First-principles data

DFT (r2SCAN) gives ClF3Sn2 (space group P213, cubic) a shear modulus of 8.9 GPa, a Young's modulus of 23.4 GPa, a Poisson ratio of 0.31, a density of 4.57 g/cm³, a hydrostatic bulk modulus of 21.1 GPa and a universal anisotropy index of 0.16.
DFT (r2SCAN) predicts that Ag5Cd8 (space group I-43m) has a shear modulus of 41.5 GPa, a Young's modulus of 106 GPa, a Poisson ratio of 0.28, a density of 9.51 g/cm³, a hydrostatic bulk modulus of 79.9 GPa and a universal anisotropy index of 0.00.
DFT (r2SCAN) gives RhPt3Zn4 (space group P4/mmm) a shear modulus of 58.1 GPa, a Young's modulus of 159 GPa, a Poisson ratio of 0.37, a density of 14.2 g/cm³, a hydrostatic bulk modulus of 198 GPa and a universal anisotropy index of 3.0.
DFT (r2SCAN) predicts that Ge4In2Rh4Sr (space group I-42m, tetragonal) has a shear modulus of 67.1 GPa, a Young's modulus of 171 GPa, a Poisson ratio of 0.27, a density of 8.09 g/cm³, a hydrostatic bulk modulus of 125 GPa and a universal anisotropy index of 0.20.
DFT (r2SCAN) predicts that Ti4C2AsSe (space group P-6m2) has a shear modulus of 121 GPa, a Young's modulus of 296 GPa, a Poisson ratio of 0.22, a density of 5.75 g/cm³, a hydrostatic bulk modulus of 177 GPa and a universal anisotropy index of 0.19.
DFT (r2SCAN) gives NaP2S6Tb (space group P-1, triclinic) a shear modulus of 16.6 GPa, a Young's modulus of 42.0 GPa, a Poisson ratio of 0.26, a density of 3.18 g/cm³, a hydrostatic bulk modulus of 28.2 GPa and a universal anisotropy index of 0.60.
DFT (r2SCAN) predicts that Nb5W5Mo2 (space group C2/m) has a shear modulus of 95.8 GPa, a Young's modulus of 255 GPa, a Poisson ratio of 0.33, a density of 13.1 g/cm³, a hydrostatic bulk modulus of 248 GPa and a universal anisotropy index of 0.34.
r2SCAN+rVV10 gives AgAlAu2Te4 (space group I-42m, tetragonal) a shear modulus of 9.0 GPa, a Young's modulus of 25.7 GPa, a Poisson ratio of 0.43, a density of 7.23 g/cm³, a hydrostatic bulk modulus of 58.0 GPa and a universal anisotropy index of 2.1.
DFT (r2SCAN) predicts that ScCo2NiC (space group P4/mmm) has a shear modulus of 89.6 GPa, a Young's modulus of 232 GPa, a Poisson ratio of 0.29, a density of 6.79 g/cm³, a hydrostatic bulk modulus of 188 GPa and a universal anisotropy index of 0.69.
DFT (r2SCAN) gives Cr3Cu2S8Sn (space group R-3m, rhombohedral) a shear modulus of 39.5 GPa, a Young's modulus of 104 GPa, a Poisson ratio of 0.31, a density of 4.34 g/cm³, a hydrostatic bulk modulus of 91.0 GPa and a universal anisotropy index of 0.03.
DFT (r2SCAN) gives Fe8Zn (space group I4/mmm, tetragonal) a shear modulus of 55.4 GPa, a Young's modulus of 149 GPa, a Poisson ratio of 0.35, a density of 7.92 g/cm³, a hydrostatic bulk modulus of 163 GPa and a universal anisotropy index of 3.2.
Measurements on FeCr2O4 (Fd-3m) find a bulk modulus of 203.7 GPa (298 K, adiabatic). Measurements on FeCr2O4 (chromite, spinel, Fd-3m) find a shear modulus of 104.9 GPa (single crystal, 298 K) and a density of 5.1 g/cm³ (specific gravity of mineral). r2SCAN+U gives FeCr2O4 (space group I41/amd) a shear modulus of 71.6 GPa, a Young's modulus of 191 GPa, a Poisson ratio of 0.34, a density of 5.02 g/cm³, a hydrostatic bulk modulus of 193 GPa and a universal anisotropy index of 0.66.